OFR2 run on Ga3P2As [C2/m, monoclinic] (remark: doubtful: it includes the strain energy of another functional's geometry) finished: formation energy = -0.29 eV per atom